ordered Ge0.125Si0.875 (space group P-43m, no. 215), -1.2% uniaxial strain along [111] by MACE-MPA-0 (machine-learned potential) → cell volume per atom 20.6 Å3/atom